Bi4Sb4SeSTe10 (P1) was studied in DFT (PBE) (remark: doubtful: it includes the strain energy of another functional's geometry), where its alloy formation enthalpy from the Cm parent compounds Bi2Sb2SeTe5 and Bi2Sb2STe5 equals -0.359 meV atom⁻¹.